Simulation summary

CoVO4 (Cmmm, orthorhombic)
functional: GGA-PBEsol
mean atomic volume: 9 Å3/atom

MoTe2 (molybdenum ditelluride), sheet
functional: GGA-PBEsol
E_vac − E_CBM: 3.8 eV

Bi2SbAsSe3Te3, sheet, biaxially strained in plane by +2%
functional: r2SCAN+SOC
conduction-band effective mass: 0.17 m_0

CuInSe2 (P-4m2), -2% biaxial strain in the (001) plane
functional: PET-OMat-S (machine-learned potential)
E_strain: 3.922 meV per atom
average in-plane normal stress (+ tensile, − compressive): -1.248 GPa

CoZnTe2 (R-3m, rhombohedral)
functional: MACE-MPA-0 (machine-learned potential)
wavenumber of the lowest-lying optical phonon at the Brillouin zone centre (negative if imaginary): 59.27 cm^-1

Ge4Si (Imma), -3% biaxial strain in the (010) plane, other dimensions held
functional: GGA-PBEsol
mean nearest-neighbor separation: 2.371 angstrom
shortest center-to-vertex distance in the Ge coordination polyhedron: 2.351 angstrom
d_max from Ge to its first coordination shell: 2.412 angstrom

Pd6GeSi2 (P-6, hexagonal), pressurized to 3 GPa
functional: SevenNet-0 (machine-learned potential)
mean atomic volume: 15 Å3/atom

TiSnO (P3m1, trigonal)
functional: GGA-PBEsol
ρ: 5.387 g cm⁻³
mean nearest-neighbor separation: 2.308 angstrom
a-axis lattice constant: 3.118 angstrom
unit-cell edge length c: 6.685 angstrom
average nearest-neighbor distance at the 3-coordinate O site: 1.935 angstrom